Computed values

Compound; System; Functional; Remark; Adsorption energy for molecular (undissociated) adsorption, negative if favorable [eV]
amorphous SiO2 with 4.1 OH/nm²; "tricarbonyl(trimethylenemethane)ruthenium adsorbed on a full inhibitor layer of butyltrihydroxysilane (bound by Si(nBu)(OH)3 + H* → SiC4H11O2* + H2O; 2.8 per nm²), less one molecule per cell,, A = 1.45 nm² per cell"; HSE06-D3(BJ)//r2SCAN+rVV10; "not checked against measurements; one patch of a glass that a learned potential made; the slab has a lower form"; -0.66
clean (0001) surface of ruthenium; "dicarbonyl(cyclopentadienyl)cobalt adsorbed on a full inhibitor layer of bis(dimethylamino)dimethylsilane (bound by SiMe2(NMe2)2 → SiC6H17N2* + ½ H2; 1.9 per nm²), less one molecule per cell,, A = 1.57 nm² per cell"; r2SCAN+rVV10; not checked against measurements; -3.49
clean (110) surface of tungsten; "MoCl5 adsorbed on a full inhibitor layer of bis(dimethylamino)dimethylsilane (bound by SiMe2(NMe2)2 → SiC4H12N* + C2H6N*; 1.3 per nm²), less one molecule per cell,, A = 1.48 nm² per cell"; optB88-vdW//r2SCAN+rVV10; not checked against measurements; -5.98
clean (111) surface of copper; "MoO2Cl2 adsorbed on a full inhibitor layer of butanethiol (bound by BuSH → C4H9S* + ½ H2; 6.1 per nm²), less one molecule per cell,, A = 1.48 nm² per cell"; r2SCAN+rVV10; "not checked against measurements; the inhibitors move aside, over an unknown barrier"; -1.29
amorphous HfO2 with 6.7 OH/nm²; "bis(cyclopentadienyl)dimethylhafnium adsorbed on a full inhibitor layer of acetylacetone (enol) (bound by Hacac + OH* → C5H7O2* + H2O; 3.3 per nm²), A = 1.19 nm² per cell"; optB88-vdW//r2SCAN+rVV10; "not checked against measurements; one patch of a glass that a learned potential made"; -0.85
clean (110) surface of molybdenum; "MoCl5 adsorbed on a full inhibitor layer of pyridine (bound by pyridine → C5H4N* + ½ H2; 4.6 per nm²), A = 1.54 nm² per cell"; r2SCAN+rVV10; "not checked against measurements; the adsorbed precursor is ionized, so this holds only at about one per cell"; -2.51
TiN(100) (clean surface); "HfCl4 adsorbed on a full inhibitor layer of ethanol (bound by EtOH → C2H5O* + ½ H2; 6.7 per nm²), less one molecule per cell,, A = 1.78 nm² per cell"; r2SCAN+rVV10; "not checked against measurements; it binds more strongly between the inhibitors"; -0.54
amorphous Si3N4 with 4.3×10¹⁴ cm⁻² NH2 and 4.3×10¹⁴ cm⁻² NH; "RuO4 adsorbed on a full inhibitor layer of HCOOH (bound by HCOOH + NH2* → CHO2* + NH3; 4.3 per nm²), A = 1.16 nm² per cell"; r2SCAN+rVV10; "not checked against measurements; one patch of a glass that a learned potential made; the slab has a lower form"; -0.53
amorphous WO3 with an OH density of 4.1 nm⁻², as a model of native W oxide; "tetrakis(dimethylamido)hafnium adsorbed on a full inhibitor layer of bis(dimethylamino)dimethylsilane (bound by SiMe2(NMe2)2 + 2 H* → SiC4H13N* + C2H7N; 2.0 per nm²), A = 1.46 nm² per cell"; r2SCAN+rVV10; "not checked against measurements; one patch of a glass that a learned potential made; other bonds change too"; -0.74
amorphous Al2O3 with 7.2 OH/nm²; SnCl4 adsorbed, A = 1.11 nm² per cell; ωB97M-V//r2SCAN+rVV10; "not checked against measurements; one patch of a glass that a learned potential made; the slab has a lower form"; -1.64